First-principles data

PbZrO3 (lead zirconium oxide) [Amm2], ε_[001] = +1.5%, uniaxial by hybrid DFT (HSE06) → longest Zr–X distance (X = first-shell neighbor) 2.244 Å, mean transverse normal strain -0.342 %
Ba2PbZr3O9 [C2], +1.2% biaxial strain parallel to (100) by DFT (r2SCAN) → longest Zr–X distance (X = first-shell neighbor) 2.204 Å, (100) out-of-plane strain -0.812 %